DFT results

compound  case  theory  result
Cu + Se system (two neutral atoms in free space)  μ < 0 if Se is δ−, lowest-energy electronic solution found  scalar-relativistic r2SCAN  electric dipole moment μ(r = 0.25 Å) 3.38 D; electric dipole moment μ(r = 0.3 Å) 2.95 D; electric dipole moment μ(r = 0.35 Å) 0.71 D; electric dipole moment μ(r = 0.4 Å) 0.95 D; electric dipole moment μ(r = 0.45 Å) 2.90 D; electric dipole moment μ(r = 0.5 Å) 2.91 D
gaseous SbMe2(hmds)  hmds: bis(trimethylsilyl)amido  PBE0-D3(BJ)  permanent electric dipole moment 0.76 D; HOMO energy, E_HOMO -6.45 eV; computed ε_LUMO − ε_HOMO 6.15 eV; vibrational zero-point energy 792.7 kJ mol⁻¹; standard molar entropy at 298 K 632 J/(mol K); harmonic frequency of the mode with the highest IR intensity 949 cm⁻¹